Sr2CrReO6 [Fm-3m] by DFT (PBEsol) (remark: doubtful) => electronic DOS in a window of about ±0.2 eV centered on the Fermi energy 0.229 states/eV per atom, spin polarization ratio near the Fermi energy -99.43 %, max. atomic spin moment ms 2.125 μ_B
WN2 [R-3m] by r²SCAN+SOC => electronic DOS in a window of about ±0.2 eV centered on the Fermi energy 0.337 states/eV per atom, average Fermi velocity 4.981 10⁵ m/s
AlWS₄ [Cmmm] by r2SCAN meta-GGA => electronic DOS in a window of about ±0.2 eV centered on the Fermi energy 0.580 states/eV per atom
PdPt₂Se₆ [P3̄1m] by BEEF-vdW => electronic DOS in a window of about ±0.2 eV centered on the Fermi energy 0.275 states/eV per atom
Sb₄GaN₄As [I4̄m2], using the In₄GaN₄As cell parameters by r2SCAN meta-GGA (remark: doubtful) => electronic DOS in a window of about ±0.2 eV centered on the Fermi energy 0.396 states/eV per atom
Ag₂Hg₇ [P3̄1m] by BEEF-vdW (remark: doubtful: it relaxed to a cell whose proportions differ from the given one's by over 8%) => electronic DOS in a window of about ±0.2 eV centered on the Fermi energy 0.370 states/eV per atom
FeTiSi₂ [Fm3̄m], using the MnFeSi₂ cell parameters by DFT-LDA (remark: doubtful: the run may have ended in a false, metastable or unconverged electronic or spin state) => electronic DOS in a window of about ±0.2 eV centered on the Fermi energy 1.845 states/eV per atom, average Fermi velocity 1.959 10⁵ m/s, max. atomic spin moment ms 0.000 μ_B
NiTaGe [P6̄2m] by r2SCAN meta-GGA => electronic DOS in a window of about ±0.2 eV centered on the Fermi energy 0.689 states/eV per atom, total-energy difference E − E_Pnma 88.64 meV/atom
tantalum(IV) sulfide (TaS₂) [R3̄m] by rVV10 => electronic DOS in a window of about ±0.2 eV centered on the Fermi energy 0.546 states/eV per atom, modulus of rigidity (Hill average) 26.56 GPa, Young's modulus E in the Hill approximation 67.43 GPa, elastic stiffness c11 157.3 GPa, elastic stiffness c12 35.12 GPa, elastic stiffness c13 14.59 GPa
Ga₂CuTi [Cmcm] by r²SCAN+SOC => electronic DOS in a window of about ±0.2 eV centered on the Fermi energy 0.591 states/eV per atom
Ti₅HfSi₄ [P4/m] by DFT (PBEsol) => electronic DOS in a window of about ±0.2 eV centered on the Fermi energy 0.772 states/eV per atom
Ag2Te3 [Fdd2], +3.6% shear strain between [001] and [100] by optB88-vdW => electronic DOS in a window of about ±0.2 eV centered on the Fermi energy 0.070 states/eV per atom
Al₄Pd₅Y [P4/mmm], using the ScPd₅Al₄ cell parameters by LDA (VWN) (remark: doubtful) => electronic DOS in a window of about ±0.2 eV centered on the Fermi energy 0.380 states/eV per atom
PtMoNb₂ [P4/mmm] by DFT (PBEsol) => electronic DOS in a window of about ±0.2 eV centered on the Fermi energy 0.901 states/eV per atom, average Fermi velocity 3.908 10⁵ m/s
Ag₂AuPd [P3̄m1] by LAK => electronic DOS in a window of about ±0.2 eV centered on the Fermi energy 0.279 states/eV per atom, average Fermi velocity 8.614 10⁵ m/s
Ni3Zn3Ga2 [Pmmm] by DFT-LDA => electronic DOS in a window of about ±0.2 eV centered on the Fermi energy 0.437 states/eV per atom
Cd₂Au₂La [I4/mmm], using the LaAu₂Zn₂ cell parameters by r2SCAN meta-GGA => electronic DOS in a window of about ±0.2 eV centered on the Fermi energy 0.541 states/eV per atom, modulus of rigidity (Hill average) 16.67 GPa, Young's modulus E in the Hill approximation 48.17 GPa, elastic stiffness c11 141.1 GPa, elastic stiffness c12 136.6 GPa, elastic stiffness c13 146.5 GPa
CuAg₉ [Pmmm] by DFT-LDA (remark: doubtful: the k-mesh, or the interpolation on it, may be too coarse) => electronic DOS in a window of about ±0.2 eV centered on the Fermi energy 0.256 states/eV per atom
B2 MnNi by r2SCAN meta-GGA => electronic DOS in a window of about ±0.2 eV centered on the Fermi energy 0.524 states/eV per atom, average Fermi velocity 4.193 10⁵ m/s, spin polarization ratio near the Fermi energy -39.04 %, max. atomic spin moment ms 3.885 μ_B, orbital magnetic moment μL of the most magnetic species 0.002 μ_B
WAsBi [I4/mmm], using the WSbBi cell parameters by r2SCAN meta-GGA => electronic DOS in a window of about ±0.2 eV centered on the Fermi energy 0.664 states/eV per atom
ZnAl2GeO6 [P4/mmm] by r2SCAN meta-GGA => electronic DOS in a window of about ±0.2 eV centered on the Fermi energy 0.159 states/eV per atom
Os₃Cr [Pmmn] by r2SCAN meta-GGA => electronic DOS in a window of about ±0.2 eV centered on the Fermi energy 0.763 states/eV per atom
Au3BiTe4 [C2/m] by HSE06 hybrid DFT => electronic DOS in a window of about ±0.2 eV centered on the Fermi energy 0.237 states/eV per atom
PbHf₃O [Cmcm] by OFR2 => electronic DOS in a window of about ±0.2 eV centered on the Fermi energy 0.548 states/eV per atom